Calculated properties

[HISS] Si_C defect near the polar-face SiO2/4H-SiC interface, SiC side of interface 1 between Si-face 4H-SiC(0001) and SiO2, depth 6.4 Å, site with bonds to 4 Si (remark: one site in one model; one charge is only metastable; the same calculation in HSE06 missed its lab check): ε(+2/+1) − E_VBM, 4H-SiC = -0.23 eV